First-principles data

formula; symmetry; case; experiment; method; remark; ε(0)
barium tin oxide (BaSnO3); C2/m, no. 12; -; BaSnO3 (Pm-3m): static permittivity 18 (298 K, at 2.5 MHz); PBEsol; -; 14
rubidium yttrium indium chloride (RbYIn2Cl6); R3, no. 146; -; -; PBEsol; -; 12
barium gallium niobium oxide (Ba2GaNbO6); Fm-3m, no. 225; +3% equibiaxial strain in (111); -; r2SCAN+D3(BJ)-ATM; -; 57
ordered Mg0.6Zn0.4Te; I-4m2, no. 119; +0.75% [001] uniaxial strain; -; r2SCAN; -; 9
ordered NaIn0.5Ga0.5Se2; I-42m, no. 121; -; -; PBEsol; doubtful; 9
ordered GaMo0.5W0.5O4F; P-4m2, no. 115; -; -; PBEsol; -; 9
yttrium scandium sulfide (YScS4); P-1, no. 2; -; -; PBEsol; -; 14
barium zirconium lead oxide (Ba4Zr3PbO12); Im-3m, no. 229; -; -; PBEsol; -; 61
Al3BN4; P-43m; +0.5% biaxial strain in the (110) plane; -; r2SCAN; -; 10
Ag3NbS2TeSe; Cm; -1% biaxial strain in the (001) plane; -; r2SCAN; -; 6
strontium aluminum sulfide (SrAl2S4); I422, no. 97; +0.8% equibiaxial strain in (110); -; PBEsol; -; 10
Ca3Zn3BiSb2H3; R3, no. 146; -; -; r2SCAN; -; 22
NaRhS2; P-3m1; +2% uniaxial strain along [11-20], other dimensions held; -; r2SCAN; -; 12
lead cadmium sulfide (PbCd2S3); Imm2, no. 44; -; -; PBEsol; -; 11
bismuth niobium oxide (BiNbO4); Cm, no. 8; -; BiNbO4 (phase not stated): static permittivity 43 (ceramic, at microwave frequency, Nb may be partly substituted by V); PBEsol; -; 22
tetragonal perovskite SrHfO3; -; +1.5% equibiaxial strain in (110); unstrained SrHfO3 (Pnma): static permittivity 28 (single crystal); r2SCAN; doubtful: two programs disagree under PBEsol; 39